Simulation summary

The reaction MgH2* → Mg vacancy + MgH2(g) at a top Mg atom (originally bonded to 5 Cl) on MgCl2(10-14) (1.56 nm² cell) was studied in HSE06-D3(BJ)//r²SCAN+rVV10 (remark: not checked against measurements), where its desorption energy of the etch product equals 2.75 eV.
Within RPBE//r²SCAN+rVV10, the reaction HfBr4* → Hf vacancy + HfBr4(g) at a top Hf atom (originally bonded to 6 F) on amorphous-state HfF4 (1.39 nm² slab cell) (remark: not checked against measurements; a state may be metastable; one site of one small amorphous model) is found to have a desorption energy of the etch product of -0.83 eV.
The reaction Zr(Me2amd)3* + F* → ZrF(Me2amd)3(g) (Me2amd = N,N'-dimethylacetamidinate) at the added Zr atom (originally bonded to 6 F) on β-ZrF4(100) with one extra ZrF4 unit (1.54 nm² slab cell) was studied in rev-vdW-DF2//r²SCAN+rVV10 (remark: not checked against measurements; a state may be metastable), where its desorption energy of the etch product equals 2.15 eV.
The reaction Al(Me2amd)3* → Al(Me2amd)3(g) (Me2amd = N,N'-dimethylacetamidinate) at the added Al atom (originally bonded to 5 F) on α-AlF3(01-12) with one added AlF3 unit (1.92 nm² cell) was studied in RPBE//r²SCAN+rVV10 (remark: not checked against measurements; a state may be metastable), where its desorption energy of the etch product equals -0.13 eV.
Within r²SCAN+rVV10, the reaction Hf(hfac)4* → Hf vacancy + Hf(hfac)4(g) at a top Hf atom (originally bonded to 4 O and 3 Cl) on chlorinated m-HfO2(-111) with 9.2 Cl/nm² (1.31 nm² slab cell) (remark: not checked against measurements; crowded by its periodic images; includes the strain of a crowded layer; may include a rearrangement of the surface) is found to have a desorption energy of the etch product of 1.71 eV.
Within rev-vdW-DF2//r²SCAN+rVV10, the reaction Hf(acac)2* + 2 F* → Hf vacancy + HfF2(acac)2(g) at a top Hf atom (originally bonded to 6 F) on HfF4(100) (1.52 nm² cell) (remark: not checked against measurements; a state may be metastable) is found to have a desorption energy of the etch product of 3.27 eV.
Within HSE06-D3(BJ)//r²SCAN+rVV10, the reaction Zn(NMe3)2* + 2 F* → Zn vacancy + ZnF2(NMe3)2(g) at a top Zn atom (originally bonded to 4 F and 1 O) on fluorinated wurtzite ZnO(10-10), with 11.9 F per nm² (1.34 nm² cell) (remark: not checked against measurements; a state may be metastable; the surface is metastable, as it has a lower form) is found to have a desorption energy of the etch product of 2.75 eV.
Within ωB97M-V//r²SCAN+rVV10, the reaction In(hfac)* + 2 F* → In vacancy + InF2(hfac)(g) at a top In atom (originally bonded to 3 O and 3 F) on surface-fluorinated bixbyite In2O3(111) (F coverage: 3.4 atoms/nm²) (1.78 nm² slab cell) (remark: not checked against measurements; a state may be metastable) is found to have a desorption energy of the etch product of 5.96 eV.